First-principles data

Compound, Symmetry, Case, Method, Remark, Surface energy σ [J/m2]
Zn4Ni2Y, P4_2/mnm, "(001) facet, thickness t = 10.1 Å", DFT (LDA), doubtful: it includes the strain energy of another functional's geometry, 1.7